First-principles data

Crystal	Space group	System	Functional	Remark	Result
the gas-phase dissociation S(NEtMe)2 → S(NEtMe) + NEtMe	-	-	ωB97M-V//ωB97X-D3(BJ)	not checked against measurements	bond dissociation energy at 0 K 2.02 eV
Si(100)-(2×1), with one F on each dimer atom	-	F atom (in C4F5; bonded to C; F-C 1.31 Å; one of 4 alike) of reacted hexafluorobutadiene (split into C4F5 (on Si) and F (on Si)), coverage 0.85 per nm²	PBEsol ΔSCF on r2SCAN+rVV10 geometries	its lab check passed, but had no case like this; other products may be lower	BE(F 1s) relative to E_vac of the surface prior to adsorption (single-line experimental calibration) 693.86 eV
In–P bond cleavage in InCl₂(H₂O)-PH₂ (a cluster model of InP) by HF in aqueous solution	-	3 additional explicit water molecules, 1 M etchant, pathway in which the metal first binds the incoming group	r2SCAN-D4/SMD//B3LYP-D4	this method missed its lab check; no saddle was found, so a constrained structure stands in for it; includes the metal's uptake of water; the metal may hold too few waters	ΔG(separated reactants → transition state 2) for forming the In–F bond at 25 °C 43.6 kJ/mol
AlAs	F4̄3m	under [210] uniaxial tensile stress	DFT (r2SCAN)	-	transverse strain along [001] at 15% tensile strain -7.0 %; transverse strain along [001] at 17.5% tensile strain -8.5 %; transverse strain along [001] at 20% tensile strain -10.0 %; transverse strain along [001] at 22.5% tensile strain -11.7 %; transverse strain along [001] at 25% tensile strain -13.6 %; transverse strain along [001] at 27.5% tensile strain -16.1 %